{"formula": "(101̄0)-oriented La₂Cu₃Ga₆ surface", "sg": "P6̄2m", "case": "thickness t = 13.1 Å", "xc": "PBEsol", "DOS near EF (about ±0.2 eV) [states/eV per atom]": 0.572}
{"formula": "Cu₂PS₄", "sg": "I4̄2m", "case": "antimony-for-phosphorus substitution, 1 out of 8", "xc": "HSE06", "remark": "doubtful: it relaxed to a cell whose proportions differ from the given one's by over 8%", "substitution energy [eV]": 1.23}
{"formula": "CaIn₂SnBi₂", "sg": "Pmc2₁", "xc": "OFR2", "remark": "doubtful: it includes the strain energy of another functional's geometry", "formation energy per atom [eV/atom]": -0.22}
{"formula": "Ti3Ni3Ge2Si", "sg": "P-62m", "case": "(10-10) surface, 16.0 Å film", "xc": "HSE06", "work function φ [eV]": 3.65}
{"formula": "PtNi₈", "sg": "I4/mmm", "xc": "HSE06", "remark": "doubtful: it includes the strain energy of another functional's geometry", "formation energy per atom [eV/atom]": -0.12}
{"formula": "ScAuIn", "sg": "P-62m", "case": "(10-10) surface, 4.4 Å film", "xc": "PET-OMat-S (machine-learned potential)", "surface energy per unit area [J m⁻²]": 1.02}
{"formula": "Sr₃CoC₃P₃", "sg": "P6₃/m", "xc": "evGW0@PBEsol", "theoretical band gap Eg [eV]": 0.88}
{"formula": "TiAl", "sg": "Pmma", "case": "(010) surface, 13.5 Å film", "xc": "r²SCAN+D3(BJ)-ATM", "work function φ [eV]": 4.02}
{"formula": "ordered Ga₀.₇₅Al₀.₂₅As", "sg": "P2₁", "expt.": "Ga0.75Al0.25As (alloy, F-43m): band gap = 1.81 eV (film, 300 K, direct, reflectivity)", "xc": "HSE06", "theoretical largest energy gap near the Fermi level [eV]": 0.279, "theoretical gap between the highest occupied and lowest unoccupied levels [eV]": 0.279}
{"formula": "Pd₃In₇", "sg": "Im3̄m", "case": "nickel-for-palladium substitution, 1 out of 12", "xc": "PET-OMat-S (machine-learned potential)", "substitution energy [eV]": 0.80}
{"formula": "(100)-oriented LaRu₂Ge₂ surface", "sg": "I4/mmm", "case": "thickness t = 4.3 Å", "xc": "LDA", "remark": "doubtful: it includes the strain energy of another functional's geometry", "surface energy per unit area [J m⁻²]": 1.86}
{"formula": "(100)-oriented LaNiCuSi₂ surface", "sg": "I4̄m2", "case": "thickness t = 8.2 Å", "xc": "HISS", "work function φ [eV]": 3.94}
{"formula": "Zr2TaFe", "case": "(110) film, about 9 Å thick, with Ru for the outermost Fe", "xc": "r²SCAN", "DOS near EF (about ±0.2 eV) [states/eV per atom]": 0.852}
{"formula": "ScTaCo2Bi2", "sg": "Pmn21", "case": "(010) surface, 8.6 Å film", "xc": "r²SCAN+rVV10", "E_vac − E_VBM [eV]": 4.26}
{"formula": "CaMgAl", "sg": "P6̄2m", "xc": "LDA", "DOS near EF (about ±0.4 eV) [states/eV per atom]": 0.524}
{"formula": "(010)-oriented BaMgSi surface", "sg": "Pnma", "case": "thickness t = 11.9 Å", "xc": "r²SCAN", "theoretical band gap Eg [eV]": 0.34}